| Compound | Space group | Case | Method | Surface energy γ [J/m^2] |
|---|---|---|---|---|
| Ir$_{2}$Hf(311) surface | #65 | - | r2SCAN | 2.54 |
| Ga$_{2}$IrNi$_{5}$(010) surface | #55 | - | r2SCAN | 2.06 |
| RhSb(011) surface | #62 | - | r2SCAN | 0.86 |
| Nb3N | Pnma | (111) surface | r2SCAN | 2.65 |
| Rh$_{6}$Ti$_{2}$B(100) surface | #225 | - | r2SCAN | 2.56 |
| MoTiB$_{2}$(113) surface | #38 | - | r2SCAN | 3.53 |
| H-phase Ti$_{2}$CS(0001) surface | - | - | r2SCAN+rVV10 | 2.00 |
| PtY$_{3}$O(011) surface | #63 | - | r2SCAN+rVV10 | 1.38 |